First-principles data

With HSE06+D3(BJ) + transition-state theory with a kT/h prefactor, we obtain for a regular Al–Sn bond near the a-Al2O3/SnO(001) interface (0.7 Å into the SnO from interface 1, total charge 0, reaction: Al-Sn + HF → Al-F + H-Sn) (remark: one path at one site in one model; may include a change elsewhere in the stack; more than one step, with one saddle converged; the end differs between HSE06 and r2SCAN; not checked against measurements) a base-10 logarithm of the reverse rate constant (s⁻¹) including zero-point energy at 125 °C of -10.5 and a base-10 logarithm of the reverse rate constant (s⁻¹) including zero-point energy at 400 °C of -0.7.
With ωB97X-V, we obtain for the transition state of the gas-phase ligand exchange Ru(acac)2(CO)2 + AlH3 → RuH(acac)(CO)2 + AlH2(acac) (singlet path, step 1 of 2; acac: acetylacetonate) an absolute value of the imaginary frequency of 274 cm^-1 and a net charge of the first reactant fragment from Hirshfeld population analysis of 0.28 e.
Calculations on the (101) surface of TaAl3 (space group I4/mmm) (D022 structure, stepped termination, 17.5 Å slab, in-plane cell a = 5.04 Å, b = 7.40 Å, γ = 73°, Al site 0.74 Å beneath the outermost atom) with r2SCAN meta-GGA (remark: r2SCAN probably overstates the clean faces' magnetism) yield a Bader effective charge Q of 0.29 e, a closest Al–Al separation of 2.676 Å and an on-site magnetic moment m of 0.00 μB.
With PBEsol ΔSCF on r2SCAN+rVV10 geometries, we obtain for an N atom (bonded to 2 C and Mo) of intact adsorbed Mo(NtBu)2(NMe2)2 on amorphous SiO2 with 4.1 F per nm² (coverage 0.69 per nm²) (remark: not checked against measurements; one small patch, and a learned potential made the glass; the surface is metastable, as it has a lower form) a N 1s binding energy shift with respect to N bonded to 2 C and Mo in vapour-phase Mo(NtBu)2(NMe2)2 of 0.84 eV.
With optB88-vdW//rev-vdW-DF2, we obtain for the elementary step N2H4* + F* ⟶ NH2NH* + HF* on F-precovered Mo(321) at 10.8 F per nm² (A = 1.11 nm²) (remark: the same calculation in rev-vdW-DF2 missed its lab check on clean surfaces' barriers; the layer rearranges into a higher form than its reference, and a lower one may exist) a barrier height from the separately adsorbed reactants of 0.99 eV.
With PBEsol ΔSCF on r2SCAN geometries, we obtain for La on Hf's site next to Mg on Hf's site in HfZrO4 (space group Pc) (polar orthorhombic phase, Hf and Zr in alternate (001) planes, charge -1, atom: Mg with 7 O at 1.99 to 2.40 Å, part of the defect) (remark: such values missed their lab check, which had only other elements; the frozen core may make Mg's shifts 10 to 20% too large) a Mg 2p binding energy minus that of magnesium substituting for hafnium in charge state -2 of 0.10 eV.
Calculations on polar orthorhombic (Pca21) HfO2 with Sr on 3.12% of the cation sites, compensating vacancies on 1.56% of the O sites and uncompensated vacancies on 1.56% of the O sites (stress-free, one quasi-random Hf31SrO62 cell, single domain, axis 1 the long one and 3 along the polarization as counted from fluorite) with r2SCAN+rVV10 (remark: not checked against measurements) yield a C44 of 93 GPa, a C55 of 90 GPa and a C66 of 125 GPa.
Calculations on Pd replacing Mg (PdMg) in B1 MgO (net charge +2 per defect, number density 1 x 10^20/cm^3, scattering by free charge carriers excluded) with PBEsol (partly with r2SCAN force constants) + T-matrix and Boltzmann transport (remark: the same calculation in r2SCAN missed its lab check on dopants that give free carriers) yield an average inverse relaxation time for phonon-defect scattering at 2 THz (mass term only) of 1.8 ns⁻¹, an average inverse relaxation time for phonon-defect scattering at 3 THz (mass term only) of 20 ns⁻¹, an average inverse relaxation time for phonon-defect scattering at 4 THz (mass term only) of 260 ns⁻¹, an average inverse relaxation time for phonon-defect scattering at 6 THz (mass term only) of 74 ns⁻¹, an average inverse relaxation time for phonon-defect scattering at 8 THz (mass term only) of 27 ns⁻¹ and an average inverse relaxation time for phonon-defect scattering at 12 THz (mass term only) of 19 ns⁻¹.
With r2SCAN ΔSCF on r2SCAN+rVV10 geometries, we obtain for a surface Hf atom (bonded to 4 O, 2 F and H; 1.1 Å below the adsorbate-free surface's top heavy atom) beside intact adsorbed GeH4 on fluorinated monoclinic HfO2(001), with 7.6 bridging F per nm² (coverage 0.95 per nm²) (remark: its lab check passed, but had no case like this; one of several forms of this termination; the surface is metastable, as it has a lower form; less sure for a transition metal in a compound) a Hf 4f7/2 core-level shift with respect to the substrate line of 0.12 eV, a Hf 4f7/2 BE shift from the substrate line (initial-state part only) of -0.14 eV and a final-state contribution to the Hf 4f7/2 core-level shift relative to the substrate peak of 0.26 eV.
With transition-state theory on RPBE with PBEsol's prefactor, we obtain for an adsorbed Ni monomer on compressively strained Rh(111) (3%, biaxial) (remark: not checked against measurements; functionals disagree on its spin) a site-to-site jump frequency per path along the easiest direction at 25 °C of 9.7e+09 s⁻¹, a site-to-site jump frequency per path along the easiest direction at 100 °C of 3e+10 s⁻¹ and a site-to-site jump frequency per path along the easiest direction at 250 °C of 1e+11 s⁻¹.
Calculations on the reaction Pd* + THF(g) → Pd(THF)* at a top Pd atom (originally bonded to 4 Cl) on α-PdCl2(110) surface (cell area 1.55 nm²) with HSE06-D3(BJ)//r2SCAN+rVV10 (remark: not checked against measurements; a state may be metastable) yield a reaction energy of the ligand's uptake of 0.06 eV.
Calculations on the Li-Fe pair (LiGa–FeGa) in wurtzite GaN (space group P6_3mc) (charge +1, spin 3, about Cs symmetry, nucleus: Fe with 4 N at 1.84 to 1.95 Å, part of the defect and with the most spin) with DD-PBE0 on HSE06 geometries (remark: may be spin-contaminated) yield an integrated spin magnetization in the atom's Voronoi volume of 3.627 electrons.
With r2SCAN+rVV10, we obtain for the reaction O-H* + Cu(hfac)2 → O-Cu(hfac)* + Hhfac (first ligand exchange) on OH-terminated α-Al2O3(0001) with a bridging-OH coverage of 15.3 per nm² (surface supercell of 1.37 nm²) a zero-point correction to E_ads before reaction of -0.01 eV and a difference in zero-point energy between the separated products and the separated reactants (products minus reactants) of -0.02 eV.
With PBEsol at r2SCAN's lattice, we obtain for the N-Ga pair (NO–GaSn) in rutile SnO2 (space group P4_2/mnm) (defect charge +4, C1 point symmetry) an average N–O bond length over 2 bonds to the defect N of 1.270 Å.
With PBEsol on r2SCAN geometries, we obtain for vacancy-assisted Re migration in Ni3Si (space group Pm-3m) (substitutional on the Ni site, paired with V_Ni) (remark: the same calculation in r2SCAN missed its lab check) an extrinsic diffusion activation energy (fixed vacancy concentration) of 0.98 eV.
Calculations on an O atom (bonded to 2 In and 2 Zn; 2.92 Å from the defect) at an O vacancy (charge 0; the missing O was bonded to 1 In and 2 Zn; nearest metals Zn at 1.7 Å, In at 1.8 Å, Zn at 2.4 Å, In at 3.5 Å and In at 3.5 Å) in amorphous indium-zinc oxide (2:1 In:Zn) with LAK on r2SCAN geometries (remark: such values missed their lab check; a learned potential made the glass; includes a lasting rearrangement of the glass) yield an oxygen-17 quadrupolar coupling C_Q of 3.11 MHz.
With r2SCAN+rVV10, we obtain for polar orthorhombic (Pca21) HfO2 with Ti on 6.25% of the cation sites (uniform cation-plane-crossing switching path through Pbcm (oxygen crosses), (001) film, ε_biax = 0%, one quasirandom Hf30Ti2O64 cell) a V_TS per cation of 32.09 Å3 and a computed energy band gap (at the transition state) of 3.52 eV.
Calculations on a regular Si-Si bond near the interface of SiO2 on relaxed Si0.25Ge0.75(001) (0.7 Å into the Si0.25Ge0.75 from interface 2, total charge 0, reaction: Si-Si + NH3 → Si-NH2 + H-Si) with HSE06 hybrid DFT (remark: one path at one site in one model; an end point may not be fully relaxed; the path dips below its start; not checked against measurements) yield a reaction energy ΔE_r (E_FS − E_IS) of -0.20 eV.
With PBEsol on HSE06 geometries, we obtain for Os replacing Al (OsAl) in w-AlN (charge 0, spin 1/2, about Cs symmetry, nucleus: Al with 4 N at 1.89 to 1.92 Å, 3.3 Å from the atom with the most spin, mean of 2 alike) (remark: the isotropic part lacks core polarization) an isotropic hyperfine parameter a for ²⁷Al of 3.60 MHz and a ²⁷Al dipolar hyperfine coupling b (A_∥ = a_iso + 2b) of 0.49 MHz.
Calculations on polar orthorhombic (Pca21) HfO2 with Sc on 6.25% of the cation sites and compensating vacancies on 1.56% of the O sites ((111) film at -2% biaxial strain, one quasi-random Hf30Sc2O63 cell, uniform polarization reversal through the tetragonal structure) with GGA-PBEsol (remark: the same calculation in r2SCAN+rVV10 missed its lab check; the tetragonal structure is no minimum here, so the path may pass by others; real films switch at far lower fields) yield an intrinsic coercive field from the maximum slope of the switching path, forward of 13.4 MV/cm and a backward-switching intrinsic E_c, from the steepest gradient of the energy–polarization path of 11.4 MV/cm.
Calculations on interstitial B in zinc-blende ZnS (space group F-43m) (in the lowest form on its migration path) with DD-r2SCAN (remark: a rival form or path lies close; not checked against measurements) yield a min eig(P_ij), elastic dipole tensor, q = +3, E_F − E_VBM = 0 (positive for expansion) of 18.9 eV, a middle principal elastic dipole moment at charge +3, Fermi level at VBM (sign convention: positive expands the crystal) of 18.9 eV and a most positive principal value of the elastic dipole tensor for charge state +3, Fermi level pinned at the VBM (positive for an expansive defect) of 21.6 eV.
With r2SCAN-D4/SMD//B3LYP-D4, we obtain for the aqueous cleavage of the Si-O bond of Si(OH)3-OSi(OH)3 (a cluster model of SiO2) by H3PO4 (1 further explicit water, etchant at 1 mol/L, associative path) (remark: this method missed its lab check) a ΔG of the product complex vs. separated reactants (25 °C) of 12.6 kJ mol⁻¹.
With harmonic transition-state theory on RPBE//rev-vdW-DF2, we obtain for the surface reaction cyclo[C(CF3)CHC(CF3)OSiHO](ads) → cyclo[C(CF3)CHC(CF3)OSiO](ads) + H(ads) on Cu(111) a log10(k_1/s⁻¹), forward step, T = 200 °C of 13.0, a log10(k_1/s⁻¹), forward step, T = 300 °C of 13.1, a log10(k_1/s⁻¹), forward step, T = 400 °C of 13.1 and a lg(k_rev/s⁻¹) at 300 °C, site-normalised, unit coverages of 7.7.
With r2SCAN meta-GGA, we obtain for the N-N pair (NO–NO) in α-quartz GeO2 (space group P3_121) (lowest formation energy configuration for each q) (remark: the pair may not be bound; its two charges lie on unlike sites or axes; not checked against measurements) an ε(2-/0) − E_v of 3.33 eV, a linear pressure coefficient of ε(0/-2) − E_VBM of 66 meV/GPa and a linear pressure coefficient of E_CBM − ε(0/-2) of -24 meV/GPa.
With r2SCAN+rVV10 on rev-vdW-DF2 geometries, we obtain for an ordered monolayer of the carboxylic acid C9H18O2 (R-COOH → RCOO* + ½ H2, R = octyl) on clean Nb(110) (2-molecule cell, 5.21 molecules/nm²) (remark: not checked against measurements) a substrate work function before coating of 4.67 eV.
Calculations on the gas-phase dissociation MoO2Cl2(thf) → MoO2Cl(thf) + Cl (thf: tetrahydrofuran) with B2GP-PLYP-D3(BJ)//ωB97X-D3(BJ) (remark: not checked against measurements) yield a D_0 of 3.62 eV.
With TASK, we obtain for Si2N2O/Si(001) interface with a nearby nitrogen vacancy (0.2 Å into the Si from interface 1, Si coordination 3) (remark: one site in one model; the defect moves or rebonds away from this site; the same calculation in HSE06 missed its lab check) a Fermi energy relative to the Si VBM at which charge states +1 and 0 are equally stable of 0.36 eV.
Calculations on an Be atom inserted into amorphous Ta4N5 (largest interstitial voids as initial sites, relaxed, arithmetic mean over sites) with PBEsol on r2SCAN geometries (remark: the same calculation in r2SCAN missed its lab check; a learned potential made the glass; an estimate, as the glass settled further at some sites; single hops understate the barrier to diffusion) yield a solution energy at the easiest hop's saddle against bulk Be of 0.44 eV.
Calculations on ZnO (space group P6_3mc) (wurtzite-type, stretched along [10-11] with transverse and shear stresses relaxed to zero) with RPBE (remark: the same calculation in r2SCAN missed its lab check) yield an ideal tensile strength σ_ideal at the first Cauchy stress maximum of 17.0 GPa.
With harmonic transition-state theory on optB88-vdW//rev-vdW-DF2, we obtain for the surface reaction SiI3OH(ad) → SiI3(ad) + OH(ad) on Si-terminated MoSi2(10-11) (hexagonal phase) (remark: the same calculation in rev-vdW-DF2 missed its lab check on barriers; the surface itself rearranges; an adsorbate has partly split) a lg(k_rev/s⁻¹) at 300 °C, site-normalised, unit coverages of -2.9.
Calculations on one triplet O2 molecule in Y2O3 in non-crystalline form (energetically preferred site in one glass model, centered 2.05 Å from the nearest atom of the unperturbed network, closest approach O–O at 2.58 Å, guest at rest) with r2SCAN+rVV10 (remark: a learned potential made the glass; bonds of the glass change; the search can miss sites where the gas takes an electron or reacts; the gas is partly an ion, which semilocal DFT favours) yield a net molecular charge (Bader) of -0.39 e, a fraction of the free-molecule spin retained on the molecule of 0.81, an internuclear distance of the molecule's bond of 1.261 Å, a maximum atomic displacement of the glass of 1.23 Å, a strain energy E_strain of the host glass of 0.31 eV and a residual deformation energy of the host after guest removal of 0.19 eV.
Calculations on gas-phase ligand exchange between YCl3 and Al(C2H5)3 to form Y(C2H5)Cl2 and Al(C2H5)2Cl with ωB97X-D3(BJ) yield a r_Y–C (new bond in product 1) of 2.28 Å, a Mayer bond order of the first product's new yttrium–carbon bond of 0.93, a charge on Y in the first product from Hirshfeld population analysis of 0.78 e, an Al-Cl distance (new bond, second product) of 2.11 Å, a Mayer bond order of the new Al-Cl bond in the second product of 1.14 and a Hirshfeld charge on Al in the second product of 0.56 e.